First-principles data

At the B2GP-PLYP-D3(BJ)//ωB97X-D3(BJ) level, the gas-phase dissociative ionization e⁻ + Et2O → CH3CH2OCH2CH2⁺ (rearranged) + H + 2 e⁻ (parent molecule: diethyl ether) (remark: this method's mean absolute error is over its lab check's limit) shows a minimum energy thermochemically required for the reaction at 0 K of 10.00 eV.
At the PBE0-D3(BJ)//ωB97X-D3(BJ) level, the gas-phase ion-pair formation e⁻ + Al(NEt2) → Al⁻ + NEt2⁺ (rearranged) + e⁻ (remark: not checked against measurements) shows a minimum energy thermochemically required for the reaction at 0 K of 8.22 eV.
According to PBE0-D3(BJ)//ωB97X-D3(BJ), the gas-phase dissociative electron attachment e⁻ + Al(NMe2)3 → Al(NMe2)2 + NMe2⁻ (remark: not checked against measurements) has a minimum energy thermochemically required for the reaction at 0 K of 3.35 eV.
At the CCSD(T)//ωB97X-D3(BJ) level, gas-phase VO⁺ production via e⁻ + VO(OH) → VO⁺ + OH + 2e⁻ (remark: not checked against measurements; some of this molecule's thresholds have a large triples correction) shows a minimum energy thermochemically required for the reaction at 0 K of 11.83 eV.
At the B2GP-PLYP-D3(BJ)//ωB97X-D3(BJ) level, the gas-phase dissociative electron attachment e⁻ + GaMe(NH2) → Ga(NH2) + CH3⁻ (remark: not checked against measurements) shows a minimum energy thermochemically required for the reaction at 0 K of 1.13 eV.
At the r2SCAN-D4//ωB97X-D3(BJ) level, the gas-phase dissociative electron attachment e⁻ + CoMe(CO)3 → Co(CO)3 + CH3⁻ (remark: not checked against measurements; the double hybrid and the other functionals disagree; a ground state's spin is unsure) shows a minimum energy thermochemically required for the reaction at 0 K of 1.81 eV.
According to CCSD(T)//ωB97X-D3(BJ), the gas-phase dissociative electron attachment e⁻ + TeCl(SH) → TeCl + SH⁻ (remark: not checked against measurements) has a minimum energy thermochemically required for the reaction at 0 K of -0.07 eV.
According to CCSD(T)//ωB97X-D3(BJ), gas-phase ion-pair production with cation rearrangement (e⁻ + AlCl2(NC4H8) → AlCl2⁻ + NC4H8⁺ + e⁻) (ligand: pyrrolidino) (remark: not checked against measurements) has a minimum energy thermochemically required for the reaction at 0 K of 6.92 eV.